Compound & Space group & System & Functional & Remark & Result \\
\hline
D024 ZrPt$_{3}$ & P6$_{3}$/mmc & electron carriers & r²SCAN with spin–orbit coupling & The undoped crystal's own electrons and holes change the coefficient by 10 μV/K or more up to 10²¹ per cm³ at 300 K, up to 10²¹ at 600 K and up to 10²¹ at 900 K, and the second set's often at heavier doping and lower temperature too. Those values, of which some even have their sign reversed, hang on the overlap, and on giving electrons and holes the same relaxation time & absolute Seebeck coefficient S(T = 900 K) at doping level N = 1e+18 cm⁻³ 2 uV/K; absolute Seebeck coefficient S(T = 900 K) at doping level N = 1e+19 cm⁻³ 2 uV/K; absolute Seebeck coefficient S(T = 900 K) at doping level N = 1e+20 cm⁻³ 1 uV/K \\
Bi$_{4}$GeTe$_{6}$S & P$\bar{3}$m1 & p-type carriers & r²SCAN with spin–orbit coupling & The undoped crystal's own electrons and holes change the coefficient by 10 μV/K or more up to 10¹⁹ per cm³ at 300 K, up to 10²⁰ at 600 K and up to 10²⁰ at 900 K, and the second set's often at heavier doping and lower temperature too. Those values, of which some even have their sign reversed, hang on the gap, and on giving electrons and holes the same relaxation time. r2SCAN can close a real gap. HSE06 gives these bands a gap of 0.06 eV & absolute Seebeck coefficient S(T = 900 K) at doping level N = 1e+18 cm⁻³ -32 uV/K; absolute Seebeck coefficient S(T = 900 K) at doping level N = 1e+19 cm⁻³ -15 uV/K \\
ZnSiP & C2/m & p-type carriers & HSE06 with spin–orbit coupling & - & absolute Seebeck coefficient S(T = 900 K) at doping level N = 1e+18 cm⁻³ -16 uV/K \\
ReP3 & Pnma & electrons & HSE06 with spin–orbit coupling & - & absolute Seebeck coefficient S(T = 900 K) at doping level N = 1e+18 cm⁻³ -58 uV/K; absolute Seebeck coefficient S(T = 900 K) at doping level N = 1e+19 cm⁻³ -219 uV/K; absolute Seebeck coefficient S(T = 900 K) at doping level N = 1e+20 cm⁻³ -300 uV/K; absolute Seebeck coefficient S(T = 900 K) at doping level N = 1e+21 cm⁻³ -162 uV/K \\
Bi$_{2}$Te$_{3}$ & Fmm2 & p-type carriers & r²SCAN with spin–orbit coupling & The undoped crystal's own electrons and holes change the coefficient by 10 μV/K or more up to 10¹⁹ per cm³ at 300 K, up to 10²⁰ at 600 K and up to 10²⁰ at 900 K, and the second set's often at heavier doping and lower temperature too. Those values, of which some even have their sign reversed, hang on the gap, and on giving electrons and holes the same relaxation time. r2SCAN usually makes a gap too narrow. HSE06 gives these bands a gap of 0.17 eV & absolute Seebeck coefficient S(T = 900 K) at doping level N = 1e+19 cm⁻³ -14 uV/K \\
Bi(SO$_{4}$)F & C2/m & p-type carriers & HSE06 with spin–orbit coupling & - & absolute Seebeck coefficient S(T = 900 K) at doping level N = 1e+18 cm⁻³ 751 uV/K; absolute Seebeck coefficient S(T = 900 K) at doping level N = 1e+19 cm⁻³ 553 uV/K; absolute Seebeck coefficient S(T = 900 K) at doping level N = 1e+20 cm⁻³ 354 uV/K; absolute Seebeck coefficient S(T = 900 K) at doping level N = 1e+21 cm⁻³ 158 uV/K \\
FeTa$_{2}$S$_{6}$ & Cm & electron carriers & HSE06 with spin–orbit coupling & - & absolute Seebeck coefficient S(T = 900 K) at doping level N = 1e+18 cm⁻³ -836 uV/K; absolute Seebeck coefficient S(T = 900 K) at doping level N = 1e+19 cm⁻³ -638 uV/K; absolute Seebeck coefficient S(T = 900 K) at doping level N = 1e+20 cm⁻³ -439 uV/K; absolute Seebeck coefficient S(T = 900 K) at doping level N = 1e+21 cm⁻³ -244 uV/K \\
Sm(OH)$_{2}$Cl & Pnma & p-type carriers & HSE06 & - & absolute Seebeck coefficient S(T = 900 K) at doping level N = 1e+18 cm⁻³ 764 uV/K; absolute Seebeck coefficient S(T = 900 K) at doping level N = 1e+19 cm⁻³ 565 uV/K; absolute Seebeck coefficient S(T = 900 K) at doping level N = 1e+20 cm⁻³ 368 uV/K; absolute Seebeck coefficient S(T = 900 K) at doping level N = 1e+21 cm⁻³ 183 uV/K \\
Bi$_{3}$AsS$_{3}$ & P2$_{1}$/m & electron carriers & HSE06 with spin–orbit coupling & - & absolute Seebeck coefficient S(T = 900 K) at doping level N = 1e+18 cm⁻³ 8 uV/K \\
InS & P$\bar{6}$m2 & p-type carriers & HSE06 with spin–orbit coupling & - & absolute Seebeck coefficient S(T = 900 K) at doping level N = 1e+21 cm⁻³ 68 uV/K \\
Ca$_{3}$LaP$_{2}$N & Immm & p-type carriers & HSE06 with spin–orbit coupling & - & absolute Seebeck coefficient S(T = 900 K) at doping level N = 1e+18 cm⁻³ 666 uV/K; absolute Seebeck coefficient S(T = 900 K) at doping level N = 1e+19 cm⁻³ 468 uV/K; absolute Seebeck coefficient S(T = 900 K) at doping level N = 1e+20 cm⁻³ 275 uV/K; absolute Seebeck coefficient S(T = 900 K) at doping level N = 1e+21 cm⁻³ 110 uV/K \\
Ru4Al3B2 & P4/mmm & electrons & r²SCAN with spin–orbit coupling & The undoped crystal's own electrons and holes change the coefficient by 10 μV/K or more up to 10²¹ per cm³ at 300 K, up to 10²¹ at 600 K and up to 10²¹ at 900 K, and the second set's often at heavier doping and lower temperature too. Those values, of which some even have their sign reversed, hang on the overlap, and on giving electrons and holes the same relaxation time. r2SCAN can close a real gap. HSE06 gives these bands no gap & absolute Seebeck coefficient S(T = 900 K) at doping level N = 1e+18 cm⁻³ 8 uV/K; absolute Seebeck coefficient S(T = 900 K) at doping level N = 1e+19 cm⁻³ 8 uV/K; absolute Seebeck coefficient S(T = 900 K) at doping level N = 1e+20 cm⁻³ 8 uV/K; absolute Seebeck coefficient S(T = 900 K) at doping level N = 1e+21 cm⁻³ 8 uV/K \\